First-principles data

At the HSE06 + SOC level, negative charge carriers (e⁻) in Ca₃Al₃TaSi₂O₁₄ in P321 shows a Seebeck coefficient at 900 K (doping 1e+18 per cm³) of -792 μV/K, a Seebeck coefficient at 900 K (doping 1e+19 per cm³) of -593 μV/K, a Seebeck coefficient at 900 K (doping 1e+20 per cm³) of -394 μV/K and a Seebeck coefficient at 900 K (doping 1e+21 per cm³) of -190 μV/K.